Q: What does OFR2 give for a neutral Zr vacancy (site 2 of 2) in Zr2Ti3NbN6 (Pm) (24-atom cell, from the pure elements) (remark: doubtful: it includes the strain energy of another functional's geometry)?
A: The energy of formation is 3.12 eV.

Q: What does r2SCAN give for BaCa2Ti3F18 (Immm)?
A: The crystallographic density Dx is 2.548 g/cm³, the mean nearest-neighbour (NN) spacing is 1.927 Å, the lattice constant a is 5.933 Å, the b is 8.516 Å, the c-axis lattice parameter is 18.14 Å and the avg. distance from Ba to its 6 NNs is 2.510 Å.

Q: What does PBEsol+DMFT give for the (010) face of orthorhombic CoCrAs2 (cobalt chromium arsenide) (Pmn2_1, No. 31) (film 10.7 angstroms in thickness)?
A: The largest paramagnetic-state d-shell local moment at long times is 3.702 μ_B and the instantaneous d-shell moment (maximum over sites) is 3.897 μ_B.

Task: estimate the r2SCAN result for a neutral vacancy on the Ge sublattice (site 2 of 3) in tetragonal Sr2Rh3PdGe4 (strontium rhodium palladium germanide) (P-4m2, No. 115) (30-atom simulation cell).
Answer: mean radial shift ⟨Δr⟩ of the defect's first neighbours (negative if inward) 0.009 Å and largest displacement magnitude among host-lattice atoms 0.078 Å

Task: estimate the LAK result for a neutral P vacancy in Cr6AlP (Pm-3) (32-atom cell, from the pure elements) (remark: doubtful: it includes the strain energy of another functional's geometry).
Answer: energy of formation 4.36 eV

Task: estimate the MS-B86bl result for a Ga dopant on a Sb site in tetragonal NbSiSb (P4/nmm, No. 129) (1 of 8 replaced).
Answer: average DOS within approximately ±0.4 eV of the Fermi level 0.248 states/eV per atom

Q: What does LDA give for monoclinic Rb2CaZn2Se2S2 (Cm, No. 8)?
A: The computed E_gap is 1.83 eV.

Q: What does LDA give for the (10-11) surface of Ag2CuAl2 (R-3m) (9.9 Å film) (remark: doubtful: it includes the strain energy of another functional's geometry)?
A: The specific surface energy is 1.28 J m⁻².

Q: What does r2SCAN give for SrCrNiP2 (I-4m2)?
A: The C33 is 104.8 GPa, the C44 is 40.14 GPa, the Poisson's ratio (Voigt–Reuss–Hill average) is 0.257, the longitudinal wave velocity of the polycrystalline aggregate is 5.634 km/s, the polycrystalline shear wave velocity is 3.223 km/s and the elastic Debye temperature θD is 412.8 K.

Task: estimate the PBEsol result for orthorhombic Cd3HgS4 (cadmium mercury sulfide) (Pmn2_1, No. 31).
Answer: volume 24.9 Å³/atom

Q: What does LDA give for monoclinic In2HfSe3 (indium hafnium selenide) (P2_1/m, No. 11) (remark: doubtful: it includes the strain energy of another functional's geometry)?
A: The ΔHf is -0.73 eV/atom.

Task: estimate the r2SCAN result for a neutral Si-on-Au antisite in hexagonal Ti4AuSiN2 (P-6m2, No. 187) (32-atom cell, chemical potentials of the pure elements).
Answer: energy of formation 0.11 eV

Q: What does r2SCAN+D3(BJ)-ATM give for the (10-11) face of rhombohedral Nb2O3 (niobium oxide) (R-3, No. 148) (film 12.5 angstroms in thickness)?
A: The specific surface energy is 1.07 J m⁻².

Task: estimate the r2SCAN+rVV10 result for a Sr dopant on a Ba site (10-fold site) in monoclinic Ba2V3O9 (barium vanadium oxide) (P2_1, No. 4) (1 of 4 replaced) (remark: doubtful: it includes the strain energy of another functional's geometry).
Answer: energy of substitution 0.12 eV

Q: What does PBEsol give for rhombohedral Ta3Nb4C7 (tantalum niobium carbide) (R-3m, No. 166)?
A: The C33 is 573.8 GPa, the C44 is 266.5 GPa and the Poisson's ratio (Voigt–Reuss–Hill average) is 0.220.

Q: What does optB88-vdW give for a Ba dopant on a Sr site in trigonal Sr-Ca-Au-Sn compound SrCaAu2Sn2 (P-3m1, No. 164) (1 of 6 replaced) (remark: doubtful)?
A: The average DOS within approximately ±0.4 eV of the Fermi level is 0.382 states/eV per atom.

Task: estimate the BLYP result for orthorhombic BaAgSi (barium silver silicide) (Immm, No. 71).
Answer: average DOS within approximately ±0.2 eV of the Fermi level 0.628 states/eV per atom

Q: What does HSE06 give for the (100) surface of GaAl2PSb2 (Imm2) (10.5 Å film)?
A: The ionization potential is 5.45 eV.

Q: What does PBEsol give for the (010) face of orthorhombic Fe11Si (iron silicide) (Cmmm, No. 65) (film 5.9 angstroms in thickness)?
A: The net spin moment is 2.12 μB per atom.

Task: estimate the HSE06 result for an As dopant on a Te site in a sheet of WSTe (1 of 12 replaced) (remark: doubtful).
Answer: electron work function 5.25 eV

Task: estimate the optB88-vdW result for tetragonal La-Y-Ga compound LaYGa2 (110) (P4/mmm, No. 123) (film 5.1 angstroms in thickness).
Answer: computed E_gap 0.00 eV

Q: What does HSE06 give for a Co dopant on a Ge site in orthorhombic perovskite ZnGeO3 (1 of 8 replaced) (remark: doubtful: the run may have ended in a false, metastable or unconverged electronic or spin state)?
A: The energy of substitution is 2.76 eV.

Task: estimate the HSE06 result for a Zr dopant on a Fe site in L12 Ni3Fe (Pm-3m, No. 221) (1 of 8 replaced).
Answer: average DOS within approximately ±0.4 eV of the Fermi level 0.223 states/eV per atom, spin polarization near the Fermi level -8.08 %, total spin magnetic moment of the cell 39.2 μ_B and maximum atom-resolved spin moment 3.559 μ_B

Q: What does PET-OMat-S (machine-learned potential) give for a neutral S vacancy (site 6 of 8) in BeCdZn2S4 (Cm) (32-atom cell, from the pure elements)?
A: The energy of formation is 2.90 eV.

Q: What does r2SCAN give for a Bi dopant on a Pt site in a sheet of HfSnPtS6 (hafnium tin platinum sulfide) (1 of 4 replaced)?
A: The lattice constant a is 6.301 Å, the thickness d from the bottommost to the topmost atom is 2.996 Å, the ⟨d⟩ from the doped site to its 6 NNs is 2.692 Å and the relative variation of the area per atom is 2.200 %.

Q: What does LAK give for orthorhombic Mg-Pd-Al-Ga compound Mg6Pd2AlGa (Pmm2, No. 25) (remark: doubtful: it includes the strain energy of another functional's geometry)?
A: The ΔH_mix relative to Mg3PdGa (Pmmn) and Mg3PdAl (Pmmn) is 0.330 meV per atom.

Task: estimate the r2SCAN result for tetragonal Zr-Mn-Rh compound Zr4MnRh3 (110) (P4/mmm, No. 123) (film 11.4 angstroms in thickness).
Answer: mean nearest-neighbour (NN) spacing 2.725 Å, film thickness (nucleus to nucleus) 9.586 Å and minimum interatomic distance 2.621 Å

Q: What does rev-vdW-DF2 give for a Sb dopant on a S site (next to 3 Zr) in trigonal ZrSnS2Se2 (P3m1, No. 156) (1 of 8 replaced)?
A: The energy of substitution is 2.84 eV.

Task: estimate the r2SCAN result for a (001) surface slab of Y2PtSi (yttrium platinum silicide) (≈7-Å-thick layer with the outermost Y substituted by Lu, indices in the ordered crystal's lattice basis).
Answer: computed E_gap 0.00 eV

Task: estimate the r2SCAN+rVV10 result for trigonal Co-Ag-Al compound Co2AgAl (P3m1, No. 156).
Answer: average DOS within approximately ±0.2 eV of the Fermi level 0.432 states/eV per atom, average electron speed at the Fermi level 4.292 10⁵ m/s, spin polarization near the Fermi level -34.96 % and maximum atom-resolved spin moment 2.083 μ_B

Task: estimate the PBEsol result for a Sn dopant on an In site (site 1 of 6) in trigonal In3N2As (P3m1, No. 156) (1 of 18 replaced).
Answer: energy of substitution 0.27 eV

Q: What does vdW-DF-cx give for a (10-10) film of MgY3N (about 8 Å thick ({211} on the underlying cubic axes), with Lu for the outermost Y)?
A: The electron work function is 2.26 eV.